- β-ZrF4(100) with one added ZrF4 unit, ligand transfer F* + TiCl4 → Cl* + TiFCl3, which hands Cl to the added Zr atom (originally bonded to 6 F; already with 2 Cl in place of as many F), 1.54 nm² cell: RPBE//r2SCAN+rVV10 (remark: not checked against measurements; other bonds change too) energy change of reaction, separated reactants to products after desorption 0.25 eV, E_des of the gaseous product -0.68 eV
- surface reaction POF3_ads → PF3_ads + O_ads on single-crystal Pt(111): RPBE//rev-vdW-DF2 (remark: not checked against measurements) reaction energy with each species adsorbed separately 0.48 eV
- surface reaction SiH2I2_ads → SiH2I_ads + I_ads on CoSi2(110), Co/Si termination: r2SCAN+rVV10//rev-vdW-DF2 (remark: not checked against measurements) reaction energy with each species adsorbed separately -1.37 eV
- bond-breaking step HCOOH* → COOH* + H* on oxygen-precovered molybdenum (110), 6.2 O nm⁻², 1.12 nm² of surface per periodic cell: rev-vdW-DF2 (remark: not checked against measurements) reaction energy with each species adsorbed separately -0.39 eV
- H transfer from adsorbed CH3C(CH2)NC(CH2)NCH(CH2)CH2 to the Ni/Si-terminated NiSi(010) surface (unit cell with b < a < c) to give CH2CH(CH2)NC(CH2)NC(CH2)CH2* and H*: optB88-vdW//rev-vdW-DF2 (remark: not checked against measurements) reaction energy with each species adsorbed separately -0.14 eV
- HCOOH* dissociating to COOH* + H* on Ir(111) at 2.5 Me-amd/nm², 1.61 nm² cell, Me-amd: N,N'-dimethylacetamidinate: RPBE//rev-vdW-DF2 (remark: not checked against measurements) reaction energy with each species adsorbed separately 0.13 eV
- reaction NO* → N* + O* on Al/Cu-terminated θ-CuAl2(101): optB88-vdW//rev-vdW-DF2 (remark: not checked against measurements; the surface itself rearranges) reaction energy with each species adsorbed separately -3.38 eV
- decomposition of adsorbed C2H2 to adsorbed CHC and adsorbed H on silicon-terminated HfSi(210) (indexed with b < c < a): rev-vdW-DF2 (remark: not checked against measurements) reaction energy with each species adsorbed separately 0.55 eV